Nb3Co3Ir2 in Pmmm by r2SCAN → relative change in magnetic moment per unit volumetric strain, (dM/M)/(dV/V) 5.00, bulk modulus 228 GPa
tetragonal Ti5WAl2 in I4/mmm by r2SCAN → relative change in magnetic moment per unit volumetric strain, (dM/M)/(dV/V) 1.02, bulk modulus 133 GPa
tetragonal Y3Fe2B2N3 in I4/mmm by r2SCAN → relative change in magnetic moment per unit volumetric strain, (dM/M)/(dV/V) 2.21, bulk modulus 161 GPa
FeOsZn in P4/nmm by r2SCAN → relative change in magnetic moment per unit volumetric strain, (dM/M)/(dV/V) 0.62, bulk modulus 165 GPa
tetragonal Ni4RhPt5 in P4/mmm by r2SCAN → relative change in magnetic moment per unit volumetric strain, (dM/M)/(dV/V) 1.02, bulk modulus 238 GPa
hexagonal Fe6Ge2B in P-62m by r2SCAN → relative change in magnetic moment per unit volumetric strain, (dM/M)/(dV/V) 0.61, bulk modulus 176 GPa
cubic MnRuPtAl in F-43m by r2SCAN → relative change in magnetic moment per unit volumetric strain, (dM/M)/(dV/V) 0.45, bulk modulus 206 GPa
LaCr2Al20 in Fd-3m by r2SCAN → relative change in magnetic moment per unit volumetric strain, (dM/M)/(dV/V) 3.25, bulk modulus 89.7 GPa
AgPtSbO6 in P-31c by r2SCAN → relative change in magnetic moment per unit volumetric strain, (dM/M)/(dV/V) -4.39, bulk modulus 104 GPa
Mo3Co3C in Fd-3m by r2SCAN → relative change in magnetic moment per unit volumetric strain, (dM/M)/(dV/V) 2.17, bulk modulus 247 GPa
MnRu5Ga4 in P4/mmm by r2SCAN → relative change in magnetic moment per unit volumetric strain, (dM/M)/(dV/V) 1.88, bulk modulus 221 GPa
cubic LiCo2Ge in Fm-3m by r2SCAN → relative change in magnetic moment per unit volumetric strain, (dM/M)/(dV/V) 9.22, bulk modulus 130 GPa
trigonal Sr3ScSn2O9 in P-3m1 by r2SCAN → relative change in magnetic moment per unit volumetric strain, (dM/M)/(dV/V) 0.35, bulk modulus 153 GPa
monoclinic Mn3AlTe6 in Pm by r2SCAN+rVV10 → relative change in magnetic moment per unit volumetric strain, (dM/M)/(dV/V) 0.30, bulk modulus 29.3 GPa
Ni5Sb(PO4)6 in R3 by r2SCAN+U → relative change in magnetic moment per unit volumetric strain, (dM/M)/(dV/V) 0.24, bulk modulus 106 GPa
tetragonal HfZrAg4 in P4/mmm by r2SCAN → relative change in magnetic moment per unit volumetric strain, (dM/M)/(dV/V) 0.88, bulk modulus 124 GPa